Calculated properties

Crystal & Space group & Case & observed & Method & Remark & Result \\
\hline
Tm2PtO2S2Cl2 & P-3m1 & - & - & HSE & 4f levels left out & calculated band gap 2.38 eV \\
HfMoAl & Cmcm & - & - & r2SCAN, Reuss's bound at 300 K & - & bulk modulus (Reuss bound) at 300 K calculated with r²SCAN 155.8 GPa \\
Rb2Te3 & Pnma & - & - & r²SCAN & - & electronic contribution to the dielectric constant 7.64 \\
BiCl & C2/m & - & - & r2SCAN+rVV10 & - & electron effective mass 0.25 mₑ \\
In2(NO2)Cl5 & Amm2 & - & - & HSE & - & calculated band gap 3.93 eV \\
CsSbO2 & C2/c & - & - & a fit to the RPA's screening (on r2SCAN's bands) & - & inverse range of the dielectric screening 1.22 Å⁻¹ \\
TlLaCd3Se5 & P3m1 & - & - & r2SCAN+rVV10 & - & hole effective mass in the heaviest direction 2.41 mₑ; vertical energy spacing from the valence band edge to the next band below 0.38 eV; minimum energy separation to the next conduction band for states near the CBM 0.49 eV; minimum VB1–VB2 splitting over states near the VBM 0.24 eV; abs(Ec↑ − Ec↓) 0.00 eV; energy separation between the VBM and the opposite-spin valence band edge 0.00 eV \\
BaCeO3 & Pm-3m & - & BaCeO3 (Pnma): optical gap 3.1 eV (powder, onset of absorption edge, air-annealed, optical transmission) & HSE & - & calculated band gap 4.30 eV \\
CsYZnTe3 & R3m & temperature: 300 & - & Boltzmann equation in PET-MAD, on a structure that the potential relaxed and DFT didn't & - & relative coherence contribution to the lattice thermal conductivity at 300 K (BTE, machine-learned potential) 4 %; MLIP-BTE ratio of four-phonon to total scattering for heat-conducting modes at T = 300 K 10 %; MFP below which phonons contribute 50% of κ_lat at 300 K (ML potential, BTE) 20.0 nm \\
Rb2NaZn3P3 & P-62m & - & - & HSE & - & calculated smallest direct band-gap energy Eg,dir 1.47 eV \\
Mg5Pt5Zn6Al4 & I-4 & - & - & r²SCAN & - & net magnetization 0.00 Bohr magnetons per atom \\
SrSO4 & P2_1/c & - & SrSO4 (Pnma): formation enthalpy -2.5101 eV/atom (298 K) & r2SCAN+rVV10 & - & formation energy from the elements -2.48 eV per atom \\
Li2AuI3 & P-42m & - & - & r2SCAN+rVV10 & - & net magnetization 0.00 Bohr magnetons per atom \\
MgPdZn2 & Fm-3m & - & - & r²SCAN & - & net magnetization 0.00 Bohr magnetons per atom \\
Sm2VO4(PO4) & I-4m2 & - & - & r²SCAN & 4f moments left out & net magnetization 0.00 Bohr magnetons per atom \\
PdPtCuBe & P4/nmm & - & - & phonons alone in r2SCAN, at 300 K & - & mean free path of conduction electrons at 300 K with the r2SCAN meta-GGA 25.9 nm \\